{"compound": "ordered Ta₁.₅Nb₂.₅Pt", "space_group": "Amm2", "method": "r2SCAN", "density of states N(E) averaged over approximately E_F ± 0.2 eV [states/eV per atom]": 1.049}
{"compound": "Au₂Si₅Sr₂Zn", "space_group": "Amm2", "method": "HSE06", "density of states N(E) averaged over approximately E_F ± 0.2 eV [states/eV per atom]": 0.321}